First-principles data

formula	case	method	remark	result
amorphous oxide with a metal composition of In:Ga:Zn = 1:1:2	18 In atoms, pristine, quenched model 3	r²SCAN	not checked against measurements; a learned potential made the glass	mean initial-state 1s binding energy of the 11 In atoms bound to 5 O minus that of all In atoms 0.10 eV; mean initial-state 1s binding energy of the 6 In atoms bound to 6 O minus that of all In atoms -0.19 eV
amorphous oxide with a metal composition of In:Ga:Zn = 3:1:2	36 In atoms, pristine, quenched model 5	r²SCAN	not checked against measurements; a learned potential made the glass	mean initial-state 1s binding energy of the 4 In atoms bound to 4 O minus that of all In atoms 0.07 eV; mean initial-state 1s binding energy of the 20 In atoms bound to 5 O minus that of all In atoms 0.05 eV; mean initial-state 1s binding energy of the 12 In atoms bound to 6 O minus that of all In atoms -0.11 eV
amorphous InGaZnO4 of low density (5.53 g/cm³)	24 In atoms, defect-free, quenched sample 8	r²SCAN	not checked against measurements; a learned potential made the glass	mean initial-state 1s binding energy of the 13 In atoms bound to 5 O minus that of all In atoms 0.09 eV; mean initial-state 1s binding energy of the 10 In atoms bound to 6 O minus that of all In atoms -0.09 eV
indium gallium oxide (amorphous, 3 In per 1 Ga)	54 In atoms, pristine, quenched model 1	r²SCAN	not checked against measurements; a learned potential made the glass	mean initial-state 1s binding energy of the 20 In atoms bound to 5 O minus that of all In atoms 0.04 eV; mean initial-state 1s binding energy of the 31 In atoms bound to 6 O minus that of all In atoms -0.06 eV
amorphous oxide with a metal composition of In:Ga:Zn = 1:2:1	18 In atoms, pristine, quenched model 2	r²SCAN	not checked against measurements; a learned potential made the glass	mean initial-state 1s binding energy of the 10 In atoms bound to 5 O minus that of all In atoms 0.07 eV; mean initial-state 1s binding energy of the 6 In atoms bound to 6 O minus that of all In atoms -0.10 eV